Simulation summary

According to GGA-PBE, orthorhombic FeNi2Zn (Pmmm, #47) has a density of states within about 0.2 eV of the Fermi energy of 0.626 states/eV per atom, a spin polarisation of the electronic states near the Fermi level of -49.56 % and a maximum site-projected spin moment of 2.675 μ_B.
According to r2SCAN+rVV10, the (100) surface of Hf3ZrN4 (Imm2) (4.7 Å film) has a density of states within about 0.2 eV of the Fermi energy of 0.625 states/eV per atom.
At the LDA level, a free-standing 2D crystal of monoclinic HfTaSe2Te2 (Pm, #6) (2-layer stack) shows a density of states within about 0.2 eV of the Fermi energy of 0.503 states/eV per atom.
At the r²SCAN level, the (001) surface of ZrTiSi4 (C2/m) (14.4 Å film) shows a density of states within about 0.2 eV of the Fermi energy of 0.240 states/eV per atom.
According to GGA-PBE, the (010) surface of CoNiGeSi (Pmc21) (17.7 Å film) has a density of states within about 0.2 eV of the Fermi energy of 0.374 states/eV per atom.
At the GGA-PBEsol level, the (010) surface of orthorhombic ZrRuSi2 (Pmc21, #26) (21.2 Å thick film) shows a density of states within about 0.2 eV of the Fermi energy of 0.598 states/eV per atom.
According to GGA-PBEsol, the (11-20) surface of trigonal CrMo3C2N2 (P-3m1, #164) (5.7 Å thick film) (remark: doubtful) has a density of states within about 0.2 eV of the Fermi energy of 0.703 states/eV per atom.
At the GGA-PBE level, CaBe2Ge2-type LaNi2As2 shows a density of states within about 0.2 eV of the Fermi energy of 0.418 states/eV per atom.
At the GGA-PBEsol level, Ni (Fm-3m) shows a density of states within about 0.2 eV of the Fermi energy of 1.585 states/eV per atom, a mean Fermi speed of 2.936 10⁵ m/s, a spin polarisation of the electronic states near the Fermi level of -78.97 % and a maximum site-projected spin moment of 0.611 μ_B. Measurements on it find an ordered moment of 0.6 μB (fcc, for Ni, 0 K, neutron diffraction).
According to r²SCAN, the (110) surface of alpha-Fe (5.9 Å thick film) has a density of states within about 0.2 eV of the Fermi energy of 1.060 states/eV per atom, a spin polarisation of the electronic states near the Fermi level of -74.65 % and a maximum site-projected spin moment of 2.965 μ_B.
At the GGA-PBE level, monoclinic ordered Hf0.6Ti0.4N (C2/m, #12) shows a density of states within about 0.2 eV of the Fermi energy of 0.396 states/eV per atom, a Hill shear modulus of 158.6 GPa, a polycrystalline Young's modulus (Hill) of 393.4 GPa, a Poisson's ratio (Voigt–Reuss–Hill average) of 0.240, a speed of sound (longitudinal, polycrystalline) of 6.621 km s⁻¹ and a polycrystalline shear wave velocity of 3.870 km s⁻¹.
According to GGA-PBE, a (110) slab of ZrC (around 8 angstroms thick, outermost zirconium swapped out for titanium) has a density of states within about 0.2 eV of the Fermi energy of 0.577 states/eV per atom.
According to AM05, epsilon-TaN (P-62m, #189) has a density of states within about 0.2 eV of the Fermi energy of 0.096 states/eV per atom.
According to GGA-PBEsol, the (110) surface of tetragonal ordered Hf0.8Ti0.2N (I4/mmm, #139) (8.9 Å thick film) has a density of states within about 0.2 eV of the Fermi energy of 0.442 states/eV per atom.
At the GGA-PBE level, the (101) surface of tetragonal CuO (P42/mmc, #131) (5.0 Å thick film) shows a density of states within about 0.2 eV of the Fermi energy of 0.611 states/eV per atom.
At the GGA-PBE level, the (100) surface of tetragonal CuZnAl4 (I422, #97) (12.4 Å thick film) shows a density of states within about 0.2 eV of the Fermi energy of 0.405 states/eV per atom.
At the GGA-PBEsol level, the (11-20) surface of rhombohedral PdNi (R-3m, #166) (9.3 Å thick film) shows a density of states within about 0.2 eV of the Fermi energy of 1.620 states/eV per atom, a spin polarisation of the electronic states near the Fermi level of -82.18 % and a maximum site-projected spin moment of 0.882 μ_B.
According to r²SCAN, the (11-20) surface of AgCuAl2 (R3m) (4.3 Å film) has a density of states within about 0.2 eV of the Fermi energy of 0.371 states/eV per atom.
According to r²SCAN, the (111) surface of δ-TiH2 (Fm-3m) (12.8 Å film) has a density of states within about 0.2 eV of the Fermi energy of 0.641 states/eV per atom.
According to GGA-PBEsol, a free-standing 2D crystal of monoclinic ordered Hf0.5Zr0.5SeTe (Pm, #6) (1L nanosheet) (remark: doubtful: the k-mesh, or the interpolation on it, may be too coarse) has a density of states within about 0.2 eV of the Fermi energy of 0.202 states/eV per atom.
According to r²SCAN, a (111) slab of Au (around 12 Å in thickness) has a density of states within about 0.2 eV of the Fermi energy of 0.279 states/eV per atom.
At the r²SCAN level, cubic TlBi (F-43m, #216) shows a density of states within about 0.2 eV of the Fermi energy of 0.215 states/eV per atom and a mean Fermi speed of 6.881 10⁵ m/s.
According to GGA-PBE, a (001) slab of NbH (around 8 Å in thickness) has a density of states within about 0.2 eV of the Fermi energy of 0.818 states/eV per atom.
According to PBE+D3(BJ), rhombohedral SnHgSeTe (R3m, #160) (remark: doubtful) has a density of states within about 0.2 eV of the Fermi energy of 0.176 states/eV per atom.